Computed values

We ran DFT (r2SCAN) on K5Ni2O6 (space group Immm, #71) and found that its formation energy per atom is -1.27 eV atom⁻¹.

We ran r2SCAN+rVV10 on Cu2SnS3 (space group C2, #5) and found that its formation energy per atom is -0.41 eV atom⁻¹. As measured, Cu2SnS3 (phase not stated) has a formation enthalpy of -263.79 kJ/mol (298 K, from measured reaction enthalpy plus reference data).

We ran r2SCAN+U on Li5Mn3O8 (space group C2/m, #12) and found that its formation energy per atom is -2.15 eV atom⁻¹.

When LaAu (space group Pnma, #62) is calculated with DFT-PBE, the formation energy per atom is -0.83 eV atom⁻¹.

We ran r2SCAN+rVV10 on Ca3ZnMn2N4 (space group P3m1, #156) and found that its formation energy per atom is -0.76 eV atom⁻¹.

When Y3IrPd2Tl3 (space group P-62m, #189) is calculated with DFT (r2SCAN), the formation energy per atom is -0.64 eV atom⁻¹.

We ran DFT (r2SCAN) on MoCoB (space group P-62m, #189) and found that its formation energy per atom is -0.30 eV atom⁻¹.

We ran DFT (r2SCAN) on NaTl2 (space group P6/mmm, #191) and found that its formation energy per atom is -0.10 eV atom⁻¹.

When NaCl-type GdP is calculated with DFT (r2SCAN), the formation energy per atom is -1.79 eV atom⁻¹.

We ran r2SCAN+rVV10 on SrFe2OS2 (space group Pmmn, #59) and found that its formation energy per atom is -1.50 eV atom⁻¹.

When MgZr3Sb5 (space group P63/mcm, #193) is calculated with DFT (r2SCAN), the formation energy per atom is -0.45 eV atom⁻¹.

When MnBe3 (space group P63/mmc, #194) is calculated with DFT (r2SCAN), the formation energy per atom is -0.10 eV atom⁻¹.

When La2ThSnSe3 (space group Cc) is calculated with r2SCAN+rVV10, the formation energy per atom is -1.81 eV atom⁻¹.

When WOsIr (space group Pnma, #62) is calculated with DFT-PBE, the formation energy per atom is -0.13 eV atom⁻¹.

When MnFe2GeO6 (space group R3) is calculated with r2SCAN+U, the formation energy per atom is -1.82 eV atom⁻¹.

We ran DFT-PBE on Sn (space group P6122, #178) and found that its formation energy per atom is 0.03 eV atom⁻¹. When Sn (gray, Fd-3m) is measured, the formation enthalpy is -0.0218 eV/atom (298 K, relative to white Sn).

When La4BiO4I (space group C2/m, #12) is calculated with r2SCAN+rVV10, the formation energy per atom is -3.11 eV atom⁻¹.

When Fe2Se3S (space group Pm, #6) is calculated with r2SCAN+rVV10, the formation energy per atom is -0.38 eV atom⁻¹.

We ran DFT-PBE on PtSnTe (space group Pca21, #29) and found that its formation energy per atom is -0.51 eV atom⁻¹.

When KNa2Au3As2 (space group R-3m) is calculated with DFT (r2SCAN), the formation energy per atom is -0.52 eV atom⁻¹.

We ran r2SCAN+D4 on GeH4 (space group C2221, #20) and found that its formation energy per atom is 0.23 eV atom⁻¹.

We ran r2SCAN+rVV10 on Rb2NaAu3Bi2 (space group R3m, #160) and found that its formation energy per atom is -0.36 eV atom⁻¹.

When Rb2HfS3 (space group C2/m) is calculated with DFT-PBE, the formation energy per atom is -1.43 eV atom⁻¹.

When LaMn4Th3N8 (space group P4/mmm) is calculated with DFT (r2SCAN), the formation energy per atom is -1.37 eV atom⁻¹.